| formula | symmetry | functional | result |
|---|---|---|---|
| hexagonal Ag1 La3 S7 Si1 | P6_3 | DFT (PBEsol) | hole effective mass (harmonic mean over directions) 1.167 mₑ |
| monoclinic C1 Hf4 N3 | C2/m | DFT (PBEsol) | heat of formation -1.79 eV per atom |